DFT results

At the r2SCAN level, a Ga atom (bonded to 4 O; 1.62 Å from the defect) at an O vacancy (charge +2; the missing O was bonded to 2 Ga and 1 Zn; nearest metals Ga at 1.6 Å, Zn at 1.9 Å, Zn at 2.5 Å, Ga at 2.8 Å and Zn at 3.1 Å) in a-InGaZnO4 (remark: not checked against measurements; a learned potential made the glass; includes a lasting rearrangement of the glass; without the cell's charged background, about 0.2 eV higher per unit of positive charge; with the core hole its sign may differ) shows an initial-state ΔBE(Ga 1s) vs. the Ga mean in the defect-free film of 0.23 eV and a Ga 1s BE shift (initial state only, same atom, defective minus pristine) of 0.40 eV.